Simulation summary

1. Li-Cu-Zn-Al compound LiCu2Zn2Al7 (P4/mmm), (103) surface: r²SCAN surface energy σ 0.9 J/m^2
2. Ga4SbAs3 (P-43m), (110) surface: r2SCAN+rVV10 surface energy σ 0.8 J/m^2
3. yttrium tin sulfide Y5SnS4 (I4/m), (310) surface: r2SCAN+rVV10 surface energy σ 0.8 J/m^2
4. Ca-Sm-Rh compound Ca5Sm2Rh (P21/m), (10-1) surface: GGA-PBEsol surface energy σ 0.6 J/m^2
5. Li2Ti3Pd2AuIn3 (I-4m2), (114) surface: r²SCAN (remark: may be polar) surface energy σ 1.5 J/m^2
6. B20 GaPt, (201) surface: r²SCAN surface energy σ 1.3 J/m^2
7. AgCoPtO4 (Imma), (011) surface, no spin: r²SCAN (remark: may be polar) surface energy σ 1.7 J/m^2
8. Nb3TiAg8Sr3O13 (P-1), (111) surface: r2SCAN+rVV10 surface energy σ 1.2 J/m^2
9. ZnMgSi2N4 (P21), (100) surface: r²SCAN surface energy σ 2.3 J/m^2
10. chalcopyrite BeSiAs2 (I-42d), (100) surface: r2SCAN+rVV10 surface energy σ 1.3 J/m^2
11. NaAl4W3Re4O27 (Pc), (100) surface: r²SCAN surface energy σ 0.8 J/m^2
12. lead bismuth indium telluride Pb3Bi3InTe8 (R-3m), (01-12) surface: r2SCAN+rVV10 surface energy σ 0.3 J/m^2
13. rhenium ruthenium aluminum germanide ReRu2Al3Ge2 (P4/mmm), (110) surface: r²SCAN surface energy σ 1.9 J/m^2
14. manganese iron nickel boride MnFeNi2B4 (Pmm2), (112) surface: r²SCAN surface energy σ 2.3 J/m^2
15. B3 MgSe, (211) surface: r2SCAN+rVV10 surface energy σ 0.8 J/m^2
16. K2SnSi3O9·H2O (P212121), (120) surface: r²SCAN (remark: may be polar) surface energy σ 1.1 J/m^2
17. TaZr6Ba6TlO21 (R-3), (12-32) surface: r²SCAN surface energy σ 1.4 J/m^2
18. AlGeO2N (Cc), (110) surface: r²SCAN (remark: may be polar) surface energy σ 1.8 J/m^2
19. ZnCdSb3As (P21/c), (110) surface: r²SCAN surface energy σ 0.3 J/m^2
20. Mn-Cu compound MnCu3 (Pm-3m), (100) surface: r²SCAN surface energy σ 1.6 J/m^2
21. SrLi2GeS4 (I-42m), (001) surface: r²SCAN surface energy σ 0.6 J/m^2
22. TeSe5 (P1), (010) surface: r2SCAN+rVV10 surface energy σ 0.2 J/m^2
23. BaCu6Au2Te3 (P4mm), (103) surface: r²SCAN surface energy σ 0.4 J/m^2
24. SnInGeAs (R3m), (11-26) surface: r2SCAN+rVV10 surface energy σ 0.8 J/m^2